Calculated properties

Calculations on Mg3Ag2(105) (I4/mmm) with r²SCAN yield a vacuum work function of 4.03 eV. Calculations on the (310) surface of Sc3TlC (Pm-3m) with r²SCAN yield a vacuum work function of 3.21 eV. Calculations on the (116) surface of Zr2Sb (I4/mmm) with r²SCAN yield a vacuum work function of 3.64 eV. Calculations on the (211) surface of LiSn (Fd-3m) with r2SCAN+rVV10 yield a vacuum work function of 3.60 eV. Calculations on SrPtIn(210) (Pnma) with r²SCAN yield a vacuum work function of 3.21 eV. With r²SCAN, we obtain for Ca3RhC4(310) (C2/m) a vacuum work function of 2.43 eV. Calculations on the (100) surface of MnFeGa2 (I4/mmm) with r²SCAN yield a vacuum work function of 4.56 eV. Calculations on LiSr4In3(0001) (R-3m) with r2SCAN+rVV10 yield a vacuum work function of 2.55 eV. With r²SCAN, we obtain for Heusler Co2MnSb(331) (Fm-3m) a vacuum work function of 4.23 eV. With GGA-PBEsol, we obtain for Zr5Sb3O(0001) (P63/mcm) a vacuum work function of 3.31 eV. Calculations on CeRh2Si(010) (Cmcm) with r²SCAN yield a vacuum work function of 3.76 eV. Calculations on Ga11S16(001) (P-4m2) with r²SCAN yield a vacuum work function of 4.57 eV. With r²SCAN, we obtain for the (112) surface of La3Ag2Zn2Si4 (Immm) a vacuum work function of 3.54 eV. Calculations on BaPt5Ge2(100) (Immm) with r²SCAN yield a vacuum work function of 4.05 eV. Calculations on the (001) surface of Sn5SbTe4 (I4/mmm) with r²SCAN yield a vacuum work function of 4.49 eV. With r2SCAN+rVV10, we obtain for the (010) surface of NaPb4S5 (Immm) a vacuum work function of 4.82 eV. Calculations on hexagonal Ni3In(21-30) with r²SCAN yield a vacuum work function of 4.26 eV. Calculations on the (11-26) surface of Bi3O3S (R-3) with r²SCAN yield a vacuum work function of 3.27 eV. With r²SCAN, we obtain for YHf2N3(10-12) (P-3m1) a vacuum work function of 1.77 eV. With r²SCAN, we obtain for ScHf3(201) (Cmcm) a vacuum work function of 3.52 eV. With r2SCAN+rVV10, we obtain for Tm2Hg(101) (Pnma) a vacuum work function of 3.52 eV. Calculations on the (210) surface of CePtZn (Pnma) with r²SCAN yield a vacuum work function of 3.18 eV. With r²SCAN, we obtain for Hf3Ir(100) (I-42m) a vacuum work function of 3.69 eV. Calculations on Sc2Al(11-24) (P63/mmc) with r²SCAN yield a vacuum work function of 3.69 eV.